DFT results

## MoSi2-type TaNi₂(001) covered by TiSi₂(010) (Cmcm)
r2SCAN+rVV10 results
ideal work of separation: 4.16 J/m2
shortest interatomic distance across the interface: 2.16 Å
contact potential: -1.00 eV

## trigonal ZrS₂(0001) covered by hexagonal ZnS(101̄0) [4H polytype]
r2SCAN+rVV10 results
ideal work of separation: 0.294 J/m2
shortest interatomic distance across the interface: 2.56 Å
interface dipole potential: 0.506 eV

## scheelite CaWO₄(001) covered by cubic BaS(100)
r2SCAN+rVV10 results
ideal work of separation: 0.405 J/m2
shortest interatomic distance across the interface: 2.79 Å
interface dipole potential: -0.318 eV

## tetragonal MgF₂(110) covered by rhombohedral CaCN₂(011̄2)
r2SCAN+rVV10 results
ideal work of separation: 0.732 J/m2
shortest interatomic distance across the interface: 2.18 Å
interface dipole potential: -0.771 eV

## rhombohedral Ge₄As₂Te₇(0001) covered by cubic TbHg(110)
r2SCAN+rVV10 results
remark: this method failed a lab check: work of separation
ideal work of separation: 1.31 J/m2

## chalcopyrite AgInTe₂(110) covered by δ-NbN(100)
r2SCAN+rVV10 results
remark: this method failed a lab check: work of separation
ideal work of separation: 1.01 J/m2

## rhombohedral Bi₂Se₃(0001) covered by orthorhombic Ru₂Si(100)
r2SCAN+rVV10 results
remark: this method failed a lab check: work of separation
ideal work of separation: 2.19 J/m2

## SrO(110)/TiN(001) interface
r2SCAN+rVV10 results
remark: this method failed a lab check: a work of adhesion's change between two substrates
ideal work of separation: 1.30 J/m2
Wad (capped at 2γ_metal): 1.30 J/m2
angle of contact: 106 degrees

## P6/mmm TaB2(0001) on F-43m CuBr(110)
r2SCAN+rVV10 results
remark: this method failed a lab check: work of separation
ideal work of separation: 2.34 J/m2

## fcc Pt(111) covered by fcc Ag(111), fit 2
r2SCAN+rVV10 results
ideal work of separation: 3.40 J/m2
shortest interatomic distance across the interface: 2.84 Å
contact potential: -1.17 eV

## orthorhombic CaMnO₃(001) covered by orthorhombic YAlO₃(001)
r2SCAN+rVV10 results
ideal work of separation: 3.69 J/m2
shortest interatomic distance across the interface: 1.90 Å
interface dipole potential: 0.213 eV

## tetragonal ZrSiSe(001) covered by cubic LaMg(100)
r2SCAN+rVV10 results
ideal work of separation: 1.60 J/m2
shortest interatomic distance across the interface: 2.93 Å
contact potential: -2.39 eV

## corundum-type Al₂O₃(011̄2)/Rh(111) interface
r2SCAN+rVV10 results
remark: this method failed a lab check: a work of adhesion's change between two substrates
ideal work of separation: 1.53 J/m2
Wad (capped at 2γ_metal): 1.53 J/m2
angle of contact: 115 degrees

## CaF₂(111)/Ag(001) interface
r2SCAN+rVV10 results
remark: this method failed a lab check: a work of adhesion's change between two substrates
ideal work of separation: 0.410 J/m2
Wad (capped at 2γ_metal): 0.406 J/m2
angle of contact: 133 degrees

## orthorhombic CaSc₂O₄(001) covered by cubic ZnS(110)
r2SCAN+rVV10 results
ideal work of separation: 0.694 J/m2
shortest interatomic distance across the interface: 1.99 Å
interface dipole potential: 1.24 eV

## fcc Cu(110) covered by cubic FeRh(110), fit 2
r2SCAN+rVV10 results
ideal work of separation: 3.59 J/m2
shortest interatomic distance across the interface: 2.40 Å
contact potential: 0.173 eV

## orthorhombic AlTaO₄(010) covered by orthorhombic GeS(100), fit 2
r2SCAN+rVV10 results
ideal work of separation: 0.468 J/m2
shortest interatomic distance across the interface: 2.07 Å
interface dipole potential: 0.186 eV

## B2 HoMg(100) covered by WC-type ZrTe(101̄0)
r2SCAN+rVV10 results
ideal work of separation: 1.75 J/m2
shortest interatomic distance across the interface: 3.07 Å
contact potential: 1.51 eV

## hexagonal Be(0001) covered by tetragonal Sn(101)
r2SCAN+rVV10 results
ideal work of separation: 1.36 J/m2
shortest interatomic distance across the interface: 2.55 Å
contact potential: -1.34 eV

## P6/mmm LaCu2(10-11) on R-3m AgScO2(0001)
r2SCAN+rVV10 results
remark: this method failed a lab check: work of separation
ideal work of separation: 3.74 J/m2

## ThO₂(111)/Sn(100) interface
r2SCAN+rVV10 results
remark: this method failed a lab check: a work of adhesion's change between two substrates
ideal work of separation: 0.540 J/m2
Wad (capped at 2γ_metal): 0.539 J/m2
angle of contact: 95.3 degrees

## tetragonal CuGaSe₂(103) covered by cubic LiCl(100)
r2SCAN+rVV10 results
ideal work of separation: 0.196 J/m2
shortest interatomic distance across the interface: 2.34 Å
interface dipole potential: -1.02 eV

## cubic SrO(100) covered by zinc-blende ZnTe(110)
r2SCAN+rVV10 results
ideal work of separation: 0.410 J/m2
shortest interatomic distance across the interface: 1.91 Å
interface dipole potential: 1.65 eV

## orthorhombic AlInN₂(110) [wurtzite (10-10)] covered by orthorhombic PtSi(011)
r2SCAN+rVV10 results
remark: this method failed a lab check: work of separation
ideal work of separation: 3.27 J/m2

## hexagonal Li₃As(0001) covered by hexagonal Zr(0001)
r2SCAN+rVV10 results
remark: this method failed a lab check: work of separation
ideal work of separation: 1.08 J/m2

## cubic GaAs(110) covered by orthorhombic PbBi₂S₄(001)
r2SCAN+rVV10 results
ideal work of separation: 0.722 J/m2
shortest interatomic distance across the interface: 2.23 Å
interface dipole potential: 0.480 eV

## Fm-3m Mg2Sn(111) on P21/c As2Se3(010)
r2SCAN+rVV10 results
ideal work of separation: 0.595 J/m2
shortest interatomic distance across the interface: 2.67 Å
interface dipole potential: -0.638 eV

## tetragonal CuInS₂(110) covered by tetragonal Sr₂TiO₄(001), fit 2
r2SCAN+rVV10 results
ideal work of separation: 0.913 J/m2
shortest interatomic distance across the interface: 2.09 Å
interface dipole potential: -3.12 eV

## I4mm Pb2ZrTiO6(110) [perovskite (100)] on Pbam PbZrO3(001)
r2SCAN+rVV10 results
ideal work of separation: 2.33 J/m2
shortest interatomic distance across the interface: 1.98 Å
interface dipole potential: 0.197 eV

## α-V₃S(110) covered by tetragonal BaNb₄O₆(001)
r2SCAN+rVV10 results
ideal work of separation: 2.05 J/m2
shortest interatomic distance across the interface: 1.93 Å
contact potential: -0.259 eV

## orthorhombic ScAlO₃(100) covered by NiAs-type RhTe(101̄0)
r2SCAN+rVV10 results
remark: this method failed a lab check: work of separation
ideal work of separation: 0.438 J/m2

## cubic SrO(100) covered by tetragonal RuIn₃(001), fit 2
r2SCAN+rVV10 results
ideal work of separation: 0.838 J/m2
shortest interatomic distance across the interface: 2.28 Å
interface dipole potential: 2.04 eV